Computed values

r²SCAN predicts that Mg4Au2Ga3 intermetallic (space group P-1, triclinic) has a permittivity at 633 nm (ε1) of -16 and a permittivity at 633 nm (ε2) of 25. r²SCAN predicts that YCoBN (space group P4/nmm) has a permittivity at 633 nm (ε1) of 3.2 and a permittivity at 633 nm (ε2) of 12. r²SCAN predicts that Sc8CP3S3 (space group R-3m, rhombohedral) has a permittivity at 633 nm (ε1) of 4.5 and a permittivity at 633 nm (ε2) of 3.6. r²SCAN predicts that CaPd4In6 intermetallic (space group P-6m2, hexagonal) has a permittivity at 633 nm (ε1) of -15 and a permittivity at 633 nm (ε2) of 14. r²SCAN gives AcAg2 (space group P6/mmm) a permittivity at 633 nm (ε1) of -15 and a permittivity at 633 nm (ε2) of 8.3. r²SCAN predicts that ScHf3Ni4 intermetallic (space group Pm, monoclinic) has a permittivity at 633 nm (ε1) of 0.58 and a permittivity at 633 nm (ε2) of 22. r²SCAN predicts that La3Ni4Sn2 intermetallic (space group C2/m, monoclinic) has a permittivity at 633 nm (ε1) of 0.00 and a permittivity at 633 nm (ε2) of 21. r²SCAN gives Ca3Au4Ga4 intermetallic (space group Immm, orthorhombic) a permittivity at 633 nm (ε1) of -7.4 and a permittivity at 633 nm (ε2) of 14. r²SCAN predicts that the strontium palladium silicide SrPd12Si6 (space group R-3m, rhombohedral) has a permittivity at 633 nm (ε1) of -0.59 and a permittivity at 633 nm (ε2) of 16. r²SCAN predicts that YPd12Sn3 intermetallic (space group P4/mmm, tetragonal) has a permittivity at 633 nm (ε1) of -4.9 and a permittivity at 633 nm (ε2) of 31. r²SCAN predicts that PtBe intermetallic (space group Pm-3m, cubic) has a permittivity at 633 nm (ε1) of -3.6 and a permittivity at 633 nm (ε2) of 15. r²SCAN predicts that Sc3RhZn8 intermetallic (space group R3m, rhombohedral) has a permittivity at 633 nm (ε1) of -2.9 and a permittivity at 633 nm (ε2) of 21. r²SCAN predicts that MgIn2Ga intermetallic (space group P4/mmm, tetragonal) has a permittivity at 633 nm (ε1) of -39 and a permittivity at 633 nm (ε2) of 20. r²SCAN predicts that Mg2ZnAl intermetallic (space group Amm2, orthorhombic) has a permittivity at 633 nm (ε1) of -32 and a permittivity at 633 nm (ε2) of 35. r²SCAN gives BaMg12 intermetallic (space group I4/mmm, tetragonal) a permittivity at 633 nm (ε1) of -25 and a permittivity at 633 nm (ε2) of 15. r²SCAN gives the yttrium ruthenium rhodium silicide YRuRhSi2 (space group I-4m2, tetragonal) a permittivity at 633 nm (ε1) of 2.8 and a permittivity at 633 nm (ε2) of 18. r²SCAN predicts that ZrTiMn intermetallic (space group Imma, orthorhombic) has a permittivity at 633 nm (ε1) of 0.74 and a permittivity at 633 nm (ε2) of 24. r²SCAN predicts that TiCr intermetallic (space group P6_3/mmc, hexagonal) has a permittivity at 633 nm (ε1) of 4.6 and a permittivity at 633 nm (ε2) of 28. r²SCAN gives Ca2In4Sn3 intermetallic (space group C2/m, monoclinic) a permittivity at 633 nm (ε1) of -22 and a permittivity at 633 nm (ε2) of 24. r²SCAN gives Sr2MgAu4Ga3 (space group P-4m2) a permittivity at 633 nm (ε1) of -14 and a permittivity at 633 nm (ε2) of 16. r²SCAN predicts that BaPd2InGa intermetallic (space group P4/nmm, tetragonal) has a permittivity at 633 nm (ε1) of -10 and a permittivity at 633 nm (ε2) of 11. r²SCAN gives the lanthanum magnesium palladium germanide La2MgPd4Ge3 (space group P-4m2, tetragonal) a permittivity at 633 nm (ε1) of -0.89 and a permittivity at 633 nm (ε2) of 12. r²SCAN predicts that ScZn2Ga intermetallic (space group P4/mmm, tetragonal) has a permittivity at 633 nm (ε1) of 2.3 and a permittivity at 633 nm (ε2) of 18. r²SCAN gives Ag3Ga2Al6 intermetallic (space group R-3m, rhombohedral) a permittivity at 633 nm (ε1) of -41 and a permittivity at 633 nm (ε2) of 28.